Calculated properties

[transition-state theory on rev-vdW-DF2//r²SCAN+rVV10 (no better than guessing on published processes)] clean Ru(0001) vs. amorphous SiO₂ with 4.1 OH/nm², initial uptake of bis(2,4-dimethylpentadienyl)ruthenium after the inhibitor acetic acid (100 Pa; a layer with a one-molecule gap in each cell wherever it stays), 10 Pa precursor partial pressure (remark: this method missed its lab check on sticking probabilities; first steps on ideal surfaces, not a film's selectivity; one patch of a glass that a learned potential made; the slab has a lower form; this approach missed its lab check on selectivity; uptake on Ru(0001) is rough; uptake on SiO2 may be too low): log10 of the Ru(0001)/SiO₂ uptake rate ratio at 150 °C = -1.2